DFT results

| crystal | symmetry | case | method | remark | result |
|---|---|---|---|---|---|
| GaN(10-10), with one OH on each top Ga and one H on each top N | - | etch step *Ga + *OH + HF(g) + HF(g) → *Ga-F + HF(g) + H2O(g) (HF turning OH into H2O, with a second HF as the proton's relay), 0.99 nm² cell | r2SCAN+rVV10 | the saddle covers only a later part of the step; charges from the smooth valence density | partial charge (Bader) on the reacting gallium at the transition state 1.73 e; partial charge (Bader) on the reacting oxygen at the transition state -1.36 e |
| isolated neutral N–Al atom pair | - | lowest electronic state found, relative to the separate atoms | scalar-relativistic ωB97M-V | not checked against measurements | interatomic potential at 0.7 Å 88.73 eV; interatomic potential at 0.8 Å 57.07 eV; interatomic potential at 0.9 Å 37.01 eV; interatomic potential at 1 Å 23.02 eV; interatomic potential at 1.1 Å 13.21 eV; interatomic potential at 1.2 Å 6.593 eV |
| native cobalt oxide, modelled as wurtzite CoO(0001) with 5.7 bridging OH/nm² | - | bis(ethylcyclopentadienyl)ruthenium adsorbed on a full inhibitor layer of aniline (bound by aniline + OH* → C6H6N* + H2O; 3.6 per nm²), less one molecule per cell,, 1.40 nm² cell | transition-state theory on r2SCAN+rVV10 | not checked against measurements; the reference layer relaxed to a lower form; with estimated vibrations | molecular desorption activation energy from the local Arrhenius slope at 250 °C 0.98 eV; log10(A_des / s⁻¹) for molecular desorption at 250 °C 18.2; log10 of the rate coefficient for molecular desorption in s⁻¹ at 150 °C 6.6; log10 of the rate coefficient for molecular desorption in s⁻¹ at 250 °C 8.8; log10 of the rate coefficient for molecular desorption in s⁻¹ at 350 °C 10.3 |
| heavily Te-doped 4H-SiC (P6_3mc) with 2.78% substitution on the C sublattice (1.3×10²¹ cm⁻³) | - | periodic array of neutral dopants, site beside 4 Si (hexagonal), at the undoped r2SCAN lattice, site symmetry m, no spin-orbit coupling | r²SCAN | not checked against measurements; another form is close in energy, and other methods may prefer it; the valence band edge is ill-defined | shift on doping of the fourth-lowest level into which the valence band edge splits 0.499 eV; spectral weight of the fourth-lowest level into which the valence band edge splits 20 % |
| Si(OSiH₃)₂(OCH₃)–OSiH₃ + H₃O⁺(aq) (Si–O acid hydrolysis, SiO₂ cluster model) | - | 3 further explicit waters, etchant at 1 mol/L, associative path | LC-ωPBE-D3(BJ)/SMD//B3LYP-D4 | this method missed its lab check; the change with temperature is unreliable; probably too high, as the hydronium must stay beside the bond | common logarithm of the transition-state theory (TST) rate per bond per second in 1 molar etchant at 80 °C -1.8; common logarithm of the transition-state theory (TST) rate per bond per second in 1 molar etchant at 160 °C -1.0 |
| gas-phase DEA pathway from AlH(NH₂)₂ to the fragment anion NH₂⁻ and its neutral counterpart AlH(NH₂) | - | - | ωB97M-V//ωB97X-D3(BJ) | not checked against measurements | thermodynamic threshold energy at 0 K 4.02 eV |
| single Ru adatom on the Mo(110) surface whose outermost layer is one-quarter Ir | - | - | PBEsol | not checked against measurements; the added element's arrangement is assumed | lowest-barrier direction's hop activation energy 0.880 eV |
| gaseous Si(OH)2(OMe) | - | name: dihydroxo(methoxo)silicon | ωB97M-V//ωB97X-D3(BJ) | - | proportion of Si 3p character in the extra electron's orbital in the optimised anion structure 36 %; proportion of Si 3s character in the extra electron's orbital in the optimised anion structure 31 %; proportion of O 2p character in the extra electron's orbital in the optimised anion structure 20 %; proportion of H 1s character in the extra electron's orbital in the optimised anion structure 5 %; share of the attached electron's orbital in the relaxed anion not accounted for by the isolated atoms' occupied shells 5 %; excess-electron orbital RMS radius (optimised anion) 1.8 Å |
| molybdenum mononitride | No. 62 | interstitial H (Hᵢ), another low site, H next to 1 N, 1.08 Å from the nearest ideal N site | r²SCAN | - | H LVM energy (lowest of 3 modes, fixed host) 85 meV; H vibrational energy ħω (middle of three modes, frozen host lattice) 106 meV; highest vibrational mode energy ħω of H (host atoms fixed) 328 meV |
| A15 Mo3Ge | Pm-3n | (110) top surface, current in that plane and perpendicular to [001], single crystal with fully diffuse surfaces | r2SCAN + a Boltzmann size-effect model | not checked against measurements; its bulk resistivity comes from a calculation that missed its lab check | thin-film resistivity at 295 K and 5 nm thickness 22.4 μΩ cm; thin-film resistivity at 295 K and 10 nm thickness 18.8 μΩ cm; thin-film resistivity at 295 K and 20 nm thickness 16.9 μΩ cm |
| an interstitial O2 molecule in amorphous InGaZnO4 (cooled at 270 K/ps) | - | at a site beside a void where it rests at charge 0 as a triplet O2 molecule, with O bonded to no metal, and O bonded to no metal | r²SCAN | a learned potential made the glass; not checked against measurements, and a related check on crystals missed; one site in one model | transition level (2-/0) below E_c 0.12 eV; acceptor level (-/0) below E_c 0.10 eV; double acceptor level (2-/-) below E_c 0.15 eV |
| B-O bond cleavage in B(OH)₂-OSi(OH)₃ (a borosilicate glass cluster model) by F⁻ in aqueous solution | - | 3 further explicit waters, etchant at 1 mol/L, an alternative to the lowest path found, associative path | r2SCAN-D4/SMD//B3LYP-D4 | this method missed its lab check | ΔG‡(25 °C, largest rise from reactants or any earlier minimum) 69.8 kJ/mol |
| amorphous In-Ga mixed oxide with a molar In-to-Ga ratio of 1:1 | - | O atom (bonded to 1 In and 2 Ga; 2.84 Å from the defect) at an O vacancy holding one H (charge -1; as H on metal; the missing O was bonded to 3 In; nearest metals In at 1.7 Å, In at 1.9 Å, In at 2.4 Å, Ga at 3.4 Å and In at 3.4 Å) | LAK on r2SCAN geometries | such values missed their lab check; a learned potential made the glass; metals trap two of the electrons, and in HSE06 such forms are almost never as stable as charge +1 | NQCC C_Q for ¹⁷O 5.40 MHz |
| arsenic triselenide | No. 12 | interstitial Ti (Tiᵢ) | DD-RSH-CAM | a lower state may be missing; the guest may have taken a host atom's site; less sure for a partly filled d or f shell; this method missed its lab check | triple donor level (2+/3+) above E_v 0.70 eV; triple donor level (2+/3+) below E_c 0.23 eV |
| TaCl₂* + H* → TaCl* + HCl* on the N-terminated ε-TaN(101̄1) surface | - | - | harmonic transition-state theory on RPBE//rev-vdW-DF2 | freeing the products takes more than this barrier; probably too high; only an estimate, as no saddle converged; a reactant or product has no intact minimum | 200 °C forward rate constant per site at unit coverages, log10(k/s⁻¹) -12.2; 300 °C forward rate constant per site at unit coverages, log10(k/s⁻¹) -7.3; 400 °C forward rate constant per site at unit coverages, log10(k/s⁻¹) -3.9 |
| amorphous indium gallium zinc oxide with an atomic ratio of In:Ga:Zn = 1:1:2 | - | O atom (bonded to 2 In and 2 Zn; 3.24 Å from the defect) at an O vacancy (charge +2; the missing O was bonded to 2 In and 2 Zn; nearest metals In at 2.0 Å, Zn at 2.4 Å, In at 2.5 Å, Zn at 3.2 Å and Zn at 3.3 Å) | HSE06 on r2SCAN geometries | such values missed their lab check; a learned potential made the glass; includes a lasting rearrangement of the glass; the sign means little, as η is near 1 | NQCC C_Q for ¹⁷O -1.81 MHz |
| amorphous indium gallium zinc oxide with an atomic ratio of In:Ga:Zn = 4:2:3 | - | O atom (bonded to 2 In and 2 Zn at 1.95 to 2.19 Å), defect-free, quenched sample 1 | r²SCAN | such values missed their lab check; a learned potential made the glass | NQCC C_Q for ¹⁷O -2.25 MHz; electric field gradient asymmetry parameter 0.28 |
| isolated neutral Zn–Os atom pair | - | lowest electronic state found, the interaction energy over the bare nuclei's repulsion | scalar-relativistic r2SCAN | not checked against measurements | ratio of the interatomic potential to the unscreened nuclear Coulomb repulsion at 0.8 Å 0.0109; ratio of the interatomic potential to the unscreened nuclear Coulomb repulsion at 0.9 Å 0.00731 |
| Cu(111) surface carrying 9.1 adsorbed sulfur atoms per nm², with no termination before adsorption | - | reaction H2S(g) → S(surface) + H2(g), 0.66 nm² cell | rev-vdW-DF2//r2SCAN+rVV10 | r2SCAN+rVV10 missed its lab check; a rebuilt layer, which a real surface needn't reach | mean differential reaction energy over the range from zero to this coverage -0.88 eV |
| α-cristobalite SiO₂(101) slab with single (Q3) silanols at a coverage of 4.9 nm⁻² | - | O atom (in C4H12NO3Si; bonded to 2 O) of the adsorbed product of the step O-SiMe2(NMe2)* + O3 → O-SiMe2(NMeCH2-OOOH)* (earlier: SiMe2(NMe2)2 binds at O-H and loses NMe2 as HNMe2), coverage 0.61 per nm² | r2SCAN on r2SCAN+rVV10 geometries | the product may have lower forms; less sure, as electrons probably drifted into a level that the hole pulls down | atoms-in-molecules (AIM) charge on O with the core vacancy present and its charge counted 0.02 e; increase in the adsorbate's Bader electron population with the core hole (an overestimate of the charge transfer) 0.14 |
| amorphous In-Ga-Zn oxide (In:Ga:Zn = 5:1:6) | - | O atom (bonded to 3 In at 2.09 to 2.10 Å), defect-free, quenched sample 3 | r²SCAN | such values missed their lab check; a learned potential made the glass | NQCC C_Q for ¹⁷O 4.65 MHz; electric field gradient asymmetry parameter 0.51 |
| the gas-phase dissociative ionization e⁻ + EtC≡CEt → CH3CHCCCH2CH3⁺ + H + 2 e⁻ | - | parent molecule: 3-hexyne | ωB97M-V//ωB97X-D3(BJ) | - | thermodynamic threshold energy at 0 K 10.78 eV |
| breaking of the Ge-Si bond in a cluster model of SiGe, GeH₃-SiH₃, on reaction with OH⁻ in the aqueous phase | - | 3 further explicit waters, etchant at 1 mol/L, direct path with no adduct | ωB97M-V/SMD//B3LYP-D4 | this method missed its lab check; ωB97M-V's barriers for Ge and SiGe are far above those from measured etch rates | electronic part (gas phase) of the Gibbs activation barrier at 25 °C 11.4 kJ/mol; contribution of implicit solvation to the free energy of activation at 25 °C 46.2 kJ/mol; zero-point component ΔE_ZPE of the Gibbs activation energy at 25 °C 8.6 kJ/mol; thermal enthalpy term in the activation free energy at 25 °C 0.7 kJ/mol; −TΔ‡S (25 °C) 46.0 kJ/mol |
| adsorbate-free Ru (0001) facet | - | Cl atom (in Cl4Ta; bonded to Ta, and to Ru of the surface; one of 3 alike) of the adsorbed product of the step TaCl5 → TaCl4* + Cl*, coverage 0.99 per nm² | r2SCAN ΔSCF on r2SCAN+rVV10 geometries | its lab check passed, but had no case like this; the product may have lower forms | Cl 2p3/2 binding energy (referenced to the Fermi level, calibrated to one measured line) 198.83 eV |